Q: What does r²SCAN+U give for CrFeNi₂O₅ (No. 12)?
A: The ρ is 5.57 g cm⁻³.

Task: estimate the r²SCAN+U+rVV10 result for MoF₅ (No. 12).
Answer: cell volume per atom 13.1 Å^3/atom

Task: estimate the r²SCAN+U result for V₂Fe₃CsO₁₀ (No. 146).
Answer: ρ 3.74 g cm⁻³ and decomposition energy ΔEd (compound minus competing phases) 75 meV per atom

Task: estimate the r²SCAN result for Ta2O4(CO3) (P21/c).
Answer: cell volume per atom 11.6 Å^3/atom